First-principles data

When vanadium (V, which isn't a vacancy) on Ge's site in rutile GeO2 (P42/mnm) (net spin 1 μB at charge 0 and 2 μB at charge -1) is calculated with HSE (remark: such values missed their lab check), the relaxation energy (charge 0, from the geometry of charge -1) is 0.89 eV, the Huang Rhys factor (charge 0, from the geometry of charge -1) is 11, the effective phonon energy (charge 0, along the 0/-1 configuration coordinate) is 80 meV, the relaxation energy (charge -1, from the geometry of charge 0) is 0.89 eV, the Huang Rhys factor (charge -1, from the geometry of charge 0) is 11 and the effective phonon energy (charge -1, along the 0/-1 configuration coordinate) is 79 meV.
We ran r²SCAN on a Zn vacancy (V(Zn)) in cubic zinc telluride (spin-polarized, total moment 0 μB at charge state 0 and 1 μB at charge state -1) (remark: the spin is unsure; one charge would lose its carrier to a band; such values missed their lab check) and found that its relaxation energy (charge -1, from the geometry of charge 0) is 1.60 eV.
When a Si-vacancy complex (V(Ge)–Si(Ge)) in diamond-cubic germanium (total magnetization (μB): 0 for q = 0, 1 for q = -1, metastable minimum for q = -1) is calculated with HISS (remark: the spin is unsure; a lower electronic state was found; the pair isn't bound at some charges; such values missed their lab check), the relaxation energy (charge 0, from the geometry of charge -1) is 0.13 eV, the Huang Rhys factor (charge 0, from the geometry of charge -1) is 16, the effective phonon energy (charge 0, along the 0/-1 configuration coordinate) is 8 meV, the relaxation energy (charge -1, from the geometry of charge 0) is 0.17 eV, the Huang Rhys factor (charge -1, from the geometry of charge 0) is 17 and the effective phonon energy (charge -1, along the 0/-1 configuration coordinate) is 10 meV.
When a pair made of a Ga vacancy and Si on the Ga site (V(Ga)–Si(Ga)) in wurtzite gallium(III) nitride (P63mc, no. 186) (spin-polarized, total moment 1 μB at charge state +1 and 2 μB at charge state 0) is calculated with HSE (remark: the spin is unsure; may be a broken-symmetry spin state; such values missed their lab check), the relaxation energy (charge +1, from the geometry of charge 0) is 0.60 eV, the Huang Rhys factor (charge +1, from the geometry of charge 0) is 15, the effective phonon energy (charge +1, along the +1/0 configuration coordinate) is 35 meV, the relaxation energy (charge 0, from the geometry of charge +1) is 0.48 eV, the Huang Rhys factor (charge 0, from the geometry of charge +1) is 12 and the effective phonon energy (charge 0, along the +1/0 configuration coordinate) is 34 meV.